Computed values

tetragonal Zr3SiO8 (I-42m), (0 0 1) facet by band alignment (HSE06, as a correction to r2SCAN) (remark: about 0.4 eV less on a face of like energy) → hole barrier height Φ_h from GaAs (HSE06) 3.40 eV
rhombohedral SrNi4O8 (R-3m), (0001) facet by band alignment (HSE06, as a correction to r2SCAN+U) (remark: about 3.3 eV more on a face of like energy) → hole barrier height Φ_h from GaAs (HSE06) -2.06 eV